According to r²SCAN+rVV10, Na3SrEu2Bi3 [Amm2] has an electron effective mass along a of 0.077 mₑ, an electron effective mass along [010] of 0.17 mₑ and an electron effective mass along [001] of 0.20 mₑ.